DFT results

* reaction Ru(C6H6)(chd)* → Ru(cyclo[CCHCHCHCHCH])(chd)* + H* on Ru(10-15) precovered with 11.8 H per nm², 1.69 nm² cell, chd: 1,3-cyclohexadiene: r2SCAN+rVV10//rev-vdW-DF2 (remark: the same calculation in rev-vdW-DF2 missed its lab check on clean surfaces' barriers) transition-state energy referenced to the vapor-phase reactant -2.33 eV, transition-state destabilisation relative to the clean surface, both energies referenced to the gas (positive = less stable) 2.11 eV
* amorphous In-Ga-Zn-O (In:Ga:Zn = 2:3:1), Ga atom (bonded to 5 O at 1.88 to 2.10 Å), defect-free, quenched sample 4: HSE06 on r2SCAN geometries (remark: such values missed their lab check; a learned potential made the glass) C_Q(⁷¹Ga) 20.2 MHz